Calculated properties

formula, functional, remark, result
CH2 substituting for Te in freestanding monolayer 2H-MoTe2, HSE06, "a lower bound, as the guest's own compounds aren't counted; not checked against measurements", E_f(q=0) under Mo-rich conditions with graphite and H2 gas as the C and H references 1.14 eV; E_f(q=0) under Te-rich conditions with graphite and H2 gas as the C and H references 1.64 eV
pair of substitutional Cl atoms on adjacent top and bottom S sites in freestanding monolayer 2H-WS2, r2SCAN+rVV10, "a lower bound, as the guest's own compounds aren't counted; not checked against measurements", "formation energy in charge state 0, W-rich conditions, with Cl in equilibrium with Cl2 gas 0.09 eV; formation energy in charge state 0, S-rich conditions, with Cl in equilibrium with Cl2 gas 2.64 eV"
F on Sb's site in free-standing monolayer antimonene (buckled honeycomb), r2SCAN+rVV10, depends on the cell's size; the same atoms are lower as another defect; not checked against measurements, "ΔH_f(q = 0) vs F2 gas and solid Sb -1.81 eV; formation energy in the neutral charge state, Sb chemical potential taken from the monolayer, others from the pure elements -1.62 eV"
free-standing 2H-MoSe2 ML with Zr at one Mo site and an H atom adsorbed beside it, rev-vdW-DF2, "the same atoms are lower as another defect; a lower bound, as the guest's own compounds aren't counted; not checked against measurements", "formation energy of the uncharged defect under molybdenum-rich conditions, with zirconium from hexagonal close-packed zirconium and hydrogen from H2 gas -0.16 eV; formation energy of the uncharged defect under selenium-rich conditions, with zirconium from hexagonal close-packed zirconium and hydrogen from H2 gas -2.00 eV"